First-principles data

1. a-InGaZnO4 at a low density of 4.75 g/cm³, O atom (bonded to 1 In and 2 Ga; 2.97 Å from the defect) at an O vacancy holding one H (charge -1; as H on metal; the missing O was bonded to 3 In; nearest metals In at 2.0 Å, In at 2.2 Å, In at 2.3 Å, Ga at 3.2 Å and Zn at 3.6 Å): HSE06 on r2SCAN geometries (remark: such values missed their lab check; a learned potential made the glass; it may ionize in a larger cell; metals trap two of the electrons, and in HSE06 such forms are almost never as stable as charge +1) ¹⁷O quadrupolar coupling constant C_Q 6.70 MHz